First-principles data

an As dangling bond (backed by one As, one Ga and one In) near the interface of Al2O3 on As-terminated In0.5Ga0.5As(001), 1.4 Å into the In0.5Ga0.5As from interface 2, the lower As-terminated (001) face of In0.5Ga0.5As against Al2O3, total charge 0, reaction: among the atoms of As-H + HF, a step that breaks As-H, As-H and Al-F and forms As-F and H-H
functional: HISS
remark: one path at one site in one model; an end point may not be fully relaxed; not checked against measurements
ΔEIS relative to a lone neutral passivated DB and HF gas: -1.63 eV